DFT results

| Formula | Case | Functional | Remark | Result |
|---|---|---|---|---|
| α-cristobalite SiO2(101) with 4.9 F atoms per nm² | etch step (*O)2SiF2 + HF(g) + H2O(g) → (*O)SiF3 + *OH + H2O(g) (HF breaking the Si-O back bond, with H2O as the proton's relay; once the site has reacted with 1 HF), 1.63 nm² cell | ωB97M-V//r2SCAN+rVV10 with a CCSD(T) cluster correction | not checked against measurements; a better way to the gas may need less | desorption energy of the volatile product 0.45 eV |
| hydrogen-passivated (2×1) reconstruction of the germanium (001) surface, outside the reaction site | reaction GeH3* + H* → GeH2* + H2(g) (elimination from an adsorbed fragment; the group's H leaves with the other site's H) at neighbouring atoms of two dimers in one row (Ge-GeH3 and Ge-H), 2.56 nm² cell | HSE06-D3(BJ)//r2SCAN+rVV10 with a ωB97M-V cluster correction | not checked against measurements; includes a rearrangement after desorption | desorption energy of the gas-phase product -1.23 eV |
| a-Si3N4 (4.3 F nm⁻², 4.3 NH nm⁻²) | etch step (*N)2SiF2 + HF(g) + NH3(g) → (*N)SiF3 + *NH + NH3(g) (HF breaking the Si-N back bond, with NH3 as the proton's relay; once the site has reacted with 1 HF), at the Si that starts bonded to F at 1.58, F at 1.58, N at 1.72 and N at 1.74 Å, whose 1.72 Å bond breaks, 1.16 nm² cell | r2SCAN+rVV10 | not checked against measurements; a better way to the gas may need less; its edge-sharing tetrahedra may be unusually reactive; one patch of a glass that a learned potential made; one site of one small amorphous model; the surface is metastable, as it has a lower form | desorption energy E_des of the volatile product 0.44 eV |
| H-Si(111) surface with each top Si atom singly terminated | etch step (*Si)3Si• + Cl2(g) → (*Si)3SiCl + Cl(g) (the dangling bond taking Cl from Cl2), 1.15 nm² cell | HSE06-D3(BJ)//r2SCAN+rVV10 | not checked against measurements; other bonds change too | desorption energy E_des of the volatile product 1.55 eV |